Calculated properties

With PBEsol, we obtain for TiIr (P4/mmm) (+3.6% shear strain between [001] and [100]) a N(E) within ~0.2 eV of E_F of 0.964 states/eV per atom, an average band velocity magnitude at E_F of 4.364 10⁵ m/s, a strain energy of 4.639 meV per atom and a shearing stress of 2.859 GPa.
Calculations on GaAs (P6_3/mmc, hexagonal) (with the lattice vectors of AlAs) with MS2 yield a N(E) within ~0.2 eV of E_F of 0.371 states/eV per atom and an average band velocity magnitude at E_F of 8.489 10⁵ m/s.
Calculations on Tl2VF4 (I4/mmm, tetragonal) ((110) biaxial strain, ε_∥ = -3%, ε_⊥ = 0) with r²SCAN yield a N(E) within ~0.2 eV of E_F of 0.137 states/eV per atom, a spin polarization around the Fermi energy of 76.18 %, a largest single-site spin moment (m_max) of 2.635 μB, a strain energy of 14.25 meV per atom and a mean in-plane stress (negative in compression) of -4.321 GPa.
With PBEsol, we obtain for Cu4Al (R-3m) (+1.8% shear strain between [0001] and [11-20]) a N(E) within ~0.2 eV of E_F of 0.323 states/eV per atom, a strain energy of 0.629 meV per atom and a shearing stress of 0.938 GPa.
With HISS+SOC, we obtain for Bi3PtNi (P2_1/m, monoclinic) (pressurized to 6 GPa) a N(E) within ~0.2 eV of E_F of 0.398 states/eV per atom.
Calculations on CdRh3La2 (R-3m, rhombohedral) (with the lattice vectors of La2Rh3Zn) with HSE06 yield a N(E) within ~0.2 eV of E_F of 0.360 states/eV per atom, a Voigt–Reuss–Hill shear modulus of 47.05 GPa, a Young's modulus (Voigt–Reuss–Hill average) of 127.1 GPa, an elastic modulus C11 of 194.7 GPa, an elastic modulus C12 of 74.14 GPa and an elastic modulus C13 of 128.0 GPa.
Calculations on CrV4 (R-3m, rhombohedral) (uniaxially strained by -3% along [0001], zero transverse strain) with LDA yield a N(E) within ~0.2 eV of E_F of 1.417 states/eV per atom.
With r2SCAN+D3(BJ), we obtain for V2PdSe6 (C2/m, monoclinic) a N(E) within ~0.2 eV of E_F of 0.651 states/eV per atom.